* tetragonal radium cobalt fluoride Ra₂CoF₆ in I4/mmm, no. 139: r²SCAN+U fit to orders, Monte Carlo T_N from exchange constants fitted to spin-configuration energies 51 K
* hexagonal thorium gold silicide ThAuSi in P6₃/mmc, no. 194: r2SCAN density 11.36 g cm⁻³, decomposition energy (negative if stable) -25 meV atom⁻¹, energy of cohesion 5.50 eV per atom, electronic DOS g(EF) 0.69 per eV per atom
* GdFe4Zn2Al6 in Immm: r2SCAN ΔHf -0.30 eV per atom
* rhombohedral Sc-Fe-Rh compound Sc₂Fe₃Rh in R3̄m, no. 166: r2SCAN magnetization M 1.10 μB/atom
* pyrochlore Lu₂O₇V₂: r²SCAN+U calculated band-gap energy 0.55 eV
* cubic iron beryllium hydride FeBe₂H₆ in Fm3̄m, no. 225: PBE V/N 5.2 Å³ per atom
* monoclinic platinum copper antimonide Pt₅Cu₄Sb in C2/m, no. 12: r2SCAN V/N 14.5 Å³ per atom
* Li2C12ICl in P3: r2SCAN magnetization M 0.00 μB/atom
* cubic uranium rhenium hydride U₂ReH₆ in Fm3̄m, no. 225: PBE maximum on-site magnetic moment 2.42 Bohr magnetons, magnetisation μ0M 0.83 T, unsigned degree of spin polarisation at EF 36 %, energy advantage of parallel spin alignment over the best alternative arrangement 106 meV per magnetic atom
* rhombohedral C₄EuNTa₄ in R3m, no. 160: r2SCAN modulus of rigidity (G) 184 GPa, Young's modulus (Y) 449 GPa
* CrO in C2/m: r²SCAN+U density 4.82 g cm⁻³, decomposition energy (negative if stable) 241 meV atom⁻¹
* hexagonal cesium scandium iodide CsScI₃ in P6₃/mmc, no. 194: rev-vdW-DF2 density 4.74 g cm⁻³, decomposition energy (negative if stable) -11 meV atom⁻¹, electronic DOS g(EF) 0.54 per eV per atom